Calculated properties

crystal, space group, case, method, remark, result
reaction SiH4* + Cl* → SiH3* + HCl* on Si-terminated IrSi(011) (axes b < a < c) precovered with 8.9 Cl per nm², -, 1.57 nm² of surface per periodic cell, harmonic transition-state theory on RPBE//rev-vdW-DF2, "DFT didn't follow the whole path; may be too fast, as any rise to the separated fragments isn't counted", "log10 of the site-normalized backward rate constant in s⁻¹ at unit coverages, 300 °C -7.1"
bare GaN(10-10), -, "recoil ejection of N from the surface, kick along the outward normal to the N atom, which has 4 N-Ga bonds to the surface and lies 0.91 Å below the highest atom, 0.99 nm² cell at 0 K, one trajectory after a recoil of 9.16 eV", r²SCAN molecular dynamics, -, upward displacement of the N atom at 4.89 fs 0.54 Å; upward displacement of the N atom at 10.14 fs 1.07 Å; upward displacement of the N atom at 14.96 fs 1.51 Å; upward displacement of the N atom at 21.94 fs 2.04 Å; upward displacement of the N atom at 30.68 fs 2.56 Å; upward displacement of the N atom at 42.5 fs 3.08 Å
Ga vacancy (V_Ga) near the Al2O3/Ga-terminated GaAs(001) interface, -, "0.8 Å into the GaAs from interface 1, the upper cation-terminated (001) face of GaAs against Al2O3, site bonded to 2 As + 2 O", HSE06 hybrid DFT, one site in one model; this method missed its lab check, "E(-1/-2) − E_V, with E_V of GaAs 1.23 eV; trap depth below the GaAs conduction band edge, -1/-2 transition 0.02 eV; (-1/-2) charge transition level above the a-Al2O3 VBM 3.99 eV; trap depth below the conduction band of amorphous Al2O3, -1/-2 transition 1.45 eV"
monoclinic InGaZnO4 (IGZO), P2/m, "complex of indium-site tin and zinc-site lithium, with an ordered cation distribution, In sublattice site surrounded by 6 O at 2.19 Å on average, net spin moment 1 μB when the charge is +1 and 0 μB when it is 0, in a metastable geometry when it is +1", HISS, the pair isn't bound at some charges; such values missed their lab check, "effective phonon energy ħΩ in charge state +1, along the +1/0 configuration coordinate 30 meV; Franck–Condon energy E_FC in final charge state 0, from the ground-state geometry of initial charge state +1 1.41 eV; Huang-Rhys parameter for charge state 0, from the relaxed geometry of charge state +1 38; effective phonon energy ħΩ in charge state 0, along the +1/0 configuration coordinate 34 meV; full width at half maximum of the emission band at 0 K for electron capture at charge +1 0.56 eV"
outward diffusion of H at the Si-terminated TaSi2(10-12) surface, -, "the most weakly bound atom of an adsorbed layer of 9.8 H atoms/nm² (10 per cell), with the others left on the surface, from its most stable site up to 2.15 Å deep to that on the surface", BEEF-vdW on rescaled rev-vdW-DF2 geometries, "not checked against measurements; metastable, as a structure with another adatom moved lies lower", overall electronic energy barrier (w/o ZPVE) 0.21 eV
GaF3(01-12) at its sixfold site, -, "reaction Ga(hfac)3* → Ga vacancy + Ga(hfac)3(g) at a top Ga atom (originally bonded to 6 F), 2.01 nm² cell", rev-vdW-DF2//r²SCAN+rVV10, not checked against measurements; a state may be metastable, desorption energy (E_des) of the etch product 1.67 eV
cubic NbC (niobium carbide), Fm-3m, "vacancy-mediated migration of yttrium, Nb sublattice, paired with V_Nb, rich limits at the elemental references or the onset of spontaneous vacancy formation, other compounds not considered", r2SCAN meta-GGA, this method missed its lab check; diffusion in real samples may be far faster, diffusion activation energy at the equilibrium vacancy concentration under Nb-rich conditions 7.95 eV; diffusion activation energy at the equilibrium vacancy concentration under C-rich conditions 7.88 eV
SiCl(CH3)3 + HBr → SiBr(CH3)3 + HCl (gas-phase protonolysis), -, -, ωB97M-V//ωB97X-D3(BJ), this method missed its lab check on activation energies, "ΔH‡ (298 K, singlet path, vs. separated reactants) 144.7 kJ mol⁻¹"
amorphous oxide with a metal composition of In:Ga:Zn = 3:2:1, -, "Ga atom (bonded to 4 O; 2.67 Å from the defect) at an O vacancy (charge +2; the missing O was bonded to 1 In and 2 Ga; nearest metals In at 1.9 Å, Ga at 2.2 Å, Ga at 2.7 Å, Ga at 3.4 Å and Ga at 3.5 Å)", LAK on r²SCAN geometries, "such values missed their lab check; a learned potential made the glass; includes a lasting rearrangement of the glass; the sign means little, as η is near 1", C_Q(⁷¹Ga) -17.1 MHz
gaseous RhC22H38N4 in the saturated vapor over solid Rh2(C11H19N2)4 (C11H19N2 has SMILES CC(C)(C)c1cc(C(C)(C)C)[n-]n1), -, "C2/c phase, molecular solid, 2 formula units in each primitive cell", r²SCAN+rVV10//rev-vdW-DF2, the same calculation in rev-vdW-DF2 missed its lab check on differences between like compounds; melting and decomposition are ignored, mol. frac. at temp. where VP is 1 Torr 1.6e-09
SiO2/Si3N4, -, N atom (bonded to 3 Si at 1.73 to 1.85 Å; 2.6 Å from the defect's centre; 1.1 Å into the amorphous Si3N4 from the interface) at an O vacancy (charge 0; 0.4 Å into the amorphous SiO2 from the interface) in a stack, HSE06 ΔSCF, atoms' shifts narrowly missed their lab check; one small model of the interface, core-level shift (CLS) of N 1s from its mean binding energy inside the pristine (defect-free) amorphous Si3N4 0.62 eV
amorphous gallium zinc oxide with an atomic Ga:Zn ratio of 1:1, -, "Ga atom (bonded to 4 O; 3.39 Å from the defect) at an O vacancy (charge 0; the missing O was bonded to 2 Ga and 1 Zn; nearest metals Ga at 1.4 Å, Zn at 1.9 Å, Ga at 2.0 Å, Ga at 3.3 Å and Ga at 3.4 Å)", r2SCAN meta-GGA, such values missed their lab check; a learned potential made the glass, C_Q(⁷¹Ga) -12.0 MHz; electric field gradient asymmetry parameter 0.88
HI adsorbed on Co/Si-terminated CoSi(100) precovered with 6.0 I per nm², -, 1.17 nm² cell, rev-vdW-DF2, -, net Bader charge of the adsorbate -0.04 e; change in work function due to adsorption 0.16 eV; highest unscaled harmonic adsorbate frequency ω_max 1871 cm^-1
gaseous MoBr(CO)2, -, name: bromodicarbonylmolybdenum, binary-encounter-Bethe (BEB) theory on G0W0 levels//ωB97X-D3(BJ), not checked against measurements; a ground state's spin is unsure, electron-impact total ionization cross section (TICS) at 10 eV 0.363 Å²; electron-impact total ionization cross section (TICS) at 12 eV 1.50 Å²; electron-impact total ionization cross section (TICS) at 15 eV 3.57 Å²; electron-impact total ionization cross section (TICS) at 20 eV 6.90 Å²; electron-impact total ionization cross section (TICS) at 30 eV 11.6 Å²; electron-impact total ionization cross section (TICS) at 50 eV 15.1 Å²
the gas-phase silylation Rh(hfac)(CO)2 + SiHCl3 → Rh(SiCl3)(CO)2 + Hhfac, -, "Hhfac: hexafluoroacetylacetone (enol), hfac: hexafluoroacetylacetonate", ωB97X-D3(BJ), -, Rh-Si bond length in the first product (bond formed by the reaction) 2.24 Å; Mayer bond order of the new Rh-Si bond in the first product 0.88; Rh Hirshfeld charge (first product) 0.06 e
TaN, Fm-3m, "free-standing 0.65 nm diameter [111] nanowire, 24 atoms per repeat, as Ta12N12", PBEsol + non-self-consistent spin-orbit coupling on rescaled r²SCAN geometries, partly reconstructed from the ideal cut; functionals differ widely on its moments, Fermi-level density of states D(E_F) after broadening (E_F lying in the energy gap) 0.0289 states/(eV atom)
α-alumina, -, "complex of aluminum-site silicon and aluminum-site lanthanum, charge 0, spin 1/2, about C1 symmetry, nucleus: La with 9 O at 2.09 to 2.97 Å, part of the defect, 2.94 Å from the atom with the most spin", DD-PBE0 on HSE06 geometries, this charge is never the stable one; the isotropic part lacks core polarization, ¹³⁹La isotropic hyperfine coupling constant 37.6 MHz; anisotropic ¹³⁹La hyperfine coupling constant b (A∥ = a + 2b) 4.13 MHz
the reaction CH3CH2OH* → CH2CH2OH* + H* on Ir(111) precovered with 3.1 acac per nm², -, "1.61 nm² cell, acac: acetylacetonate", harmonic transition-state theory on r²SCAN+rVV10//rev-vdW-DF2, "the same calculation in rev-vdW-DF2 missed its lab check on clean surfaces' barriers; the layer has a lower arrangement that the search missed; the layer rearranges into a higher form than its reference, and a lower one may exist; the search may have missed a lower arrangement of the layer", log10 of the forward rate constant in s⁻¹ at 200 °C 1.8; log10 of the forward rate constant in s⁻¹ at 300 °C 3.6; log10 of the forward rate constant in s⁻¹ at 400 °C 4.9; decadic logarithm of the reactive sticking coefficient at 300 °C in the absence of blocking by the layer -8.6
an O vacancy near the interface of HfSiO4 on Si(001), -, "2.7 Å into the amorphous HfSiO4 from interface 1, the upper (001) face of Si against HfSiO4, at a site bonded to 2 Hf + 1 Si", HISS, one site in one model; shallow levels aren't counted; includes a wider rearrangement of the stack; a lower structure may be missing, charge state of lowest formation energy with E_F at the silicon valence band edge 2 e; q at E_F = E_CBM of Si 0.00 e
tetragonal tin monoxide, -, "complex of a tin vacancy and tin-site yttrium, charge -1, atom: Sn with 3 O at 2.11 to 2.18 Å, 2.2 Å from the defect", HSE06 ΔSCF on r²SCAN geometries, "such values missed their lab check, which had only other elements", Sn 3d core-level shift relative to the perfect crystal -0.26 eV
H-covered Ge(110) with one adatom bound to each topmost Ge, -, "etch step (*Ge)(*GeH)2Ge(NH2) + HF(g) → (*Ge)(*GeH)GeF(NH2) + *GeH2 (HF breaking the Ge-Ge chain bond), computational cell spanning 1.36 nm² in the surface plane", r²SCAN+rVV10, "its k-points omit Γ, so the gap may be too wide", "calculated gap between the highest occupied and lowest unoccupied levels of the thin slab before reaction, including surface states 2.12 eV; calculated electronic band gap of the thin slab in the transition structure, with surface states included 1.75 eV; calculated E_g of the thin slab with adsorbed products, surface states included 1.99 eV"
AlF3* → AlF2* + F* on Pt(111), -, -, harmonic transition-state theory on RPBE//rev-vdW-DF2, -, "log10 of the forward rate constant in s⁻¹ at 200 °C 0.1; log10 of the forward rate constant in s⁻¹ at 300 °C 2.3; log10 of the forward rate constant in s⁻¹ at 400 °C 3.9; log10 of the site-normalized backward rate constant in s⁻¹ at unit coverages, 300 °C 11.6; log10 of the reaction probability per gas-surface collision at 300 °C -10.9"
ZnO (zinc oxide), -, "oxygen-site tellurium, total magnetization (μB): 0 for q = +4, 1 for q = +3, metastable minimum for q = +3", HSE06 + one-dimensional multiphonon theory, "the same atoms are lower as another defect; a lower electronic state was found; one charge is never the lowest (negative U); an unsure charge correction; one vibration describes it poorly; from an extrapolated curve; other routes probably dominate; such values missed their lab check badly, and real capture can be far faster", "electron trapping cross-section at 300 K, direct multiphonon mechanism, trap charge +4 before capture 7e-19 cm²; electron trapping cross-section at 150 K, direct multiphonon mechanism, trap charge +4 before capture 4.2e-19 cm²; electron trapping cross-section at 450 K, direct multiphonon mechanism, trap charge +4 before capture 1.7e-18 cm²; nonradiative electron capture coefficient at 300 K, direct multiphonon emission, for a center initially in charge state +4 1.6e-11 cm³/s; activation energy of the electron capture cross-section near 300 K, charge state +4 0.04 eV"
the reaction Co(CO)3(NO)* → Co(CO)2(NO)* + CO* on Si-terminated CoSi2(111) precovered with 5.4 Co per nm², -, 1.12 nm² cell, RPBE//rev-vdW-DF2, no saddle was found on the path, peak energy of the proposed reaction pathway with respect to the gaseous reactant -1.23 eV
amorphous oxide with a metal composition of In:Ga:Zn = 1:2:1, -, "O atom (bonded to 2 In and 1 Ga at 1.83 to 2.16 Å), quenched, defect-free, sample ID 7", LAK on r²SCAN geometries, such values missed their lab check; a learned potential made the glass, ¹⁷O QCC (C_Q) 5.18 MHz
alpha-quartz silica, P3221, "complex of silicon-site gallium and silicon-site arsenic, charge +1, spin 1/2, about C1 symmetry, nucleus: O with 1 Si at 1.70 Å and 1 Ga at 1.94 Å, with the most spin", PBEsol on HSE06 geometries, "HSE06, which gave the structure, may spread the hole too far", isotropic part of the ¹⁷O hyperfine tensor -18.5 MHz; ¹⁷O dipolar hyperfine coupling T (A∥ = a_iso + 2T) -78.3 MHz; ¹⁷O quadrupolar coupling constant C_Q -6.26 MHz; integrated spin magnetization in the atom's Voronoi volume 0.530 electrons
antiparallel bilayer of CdCl2 on GaSe midway between AbbA BaC and AbbA CbA stacking, -, "stacking sequence read from the bottom up, capital letters denote anions, lattice-matched by strain", DFT-LDA, not checked against measurements, E_rel (reference stacking: AbbA BaC) 12.68 meV per unit cell; d_int (distance between the layers' facing atomic planes) 3.131 Å; electrostatic potential of the top vacuum region relative to the bottom one 50.4 mV
anatase cell of 16 TiO2 units with 1 Ga and 1 V occupying Ti positions, -, "lowest-energy configuration found, zero stress, space group P1", r²SCAN+rVV10, not checked against measurements, "shortest unit-cell edge 3.762 Å; second-longest unit-cell edge 3.776 Å; max(a, b, c) 9.521 Å; volume per formula unit 33.82 Å3; maximum ionic displacement relative to the ideal sites 0.20 Å"
reaction Rh(CH2CHCHCH2)(Cp)* → Rh(cyclo[CCHCHCHCH])(CH2CHCHCH2)* + H* on Rh(211) precovered with 7.9 O per nm², -, 1.78 nm² of surface per periodic cell, harmonic transition-state theory on RPBE//rev-vdW-DF2, "the surface itself rearranges; the layer rearranges into a higher form than its reference, and a lower one may exist; may be too fast, as any rise to the separated fragments isn't counted; the reactant is unbound in this method, so this means little", log10 of the forward rate constant in s⁻¹ at 200 °C 4.5; log10 of the forward rate constant in s⁻¹ at 300 °C 6.1; log10 of the forward rate constant in s⁻¹ at 400 °C 7.2
cubic ZrN (zirconium nitride), Fm-3m, fully relaxed (110)[001] shear deformation, r2SCAN meta-GGA, past the first instability in r2SCAN, elastic strain energy per atom at a shear strain of 35% 659.9 meV/atom; elastic strain energy per atom at a shear strain of 38.5% 801.4 meV/atom; elastic strain energy per atom at a shear strain of 42% 952.4 meV/atom; elastic strain energy per atom at a shear strain of 43.8% 1030.7 meV/atom
amorphous In-Zn oxide (In:Zn = 1:3), -, "In atom (with a share of the trapped electrons; neighbours O at 2.15, 2.15, 2.23 and 2.34 Å; nearest metal Zn at 2.70 Å; 2.08 Å from the defect) at an O vacancy (charge 0; the missing O was bonded to 2 In and 1 Zn; nearest metals Zn at 1.2 Å, In at 1.9 Å, In at 2.1 Å, Zn at 3.2 Å and Zn at 3.4 Å)", r2SCAN meta-GGA, a learned potential made the glass, excess s-electron population in the atomic sphere over that of the same atom in the absence of the defect 0.10
Al5W, P6322, "interstitial C next to a vacancy of Al, vacancy on the 2d Al site", r²SCAN + defect scattering theory, "not checked against measurements; only the initial slope, as a whole at.% may add far less", orientationally averaged specific residual resistivity (dilute limit) 50.7 μΩ cm per at.%; dilute-limit defect resistivity per at.% for current along a 45.6 μΩ cm per at.%; c-axis residual resistivity per atomic percent in the dilute limit 60.9 μΩ cm per at.%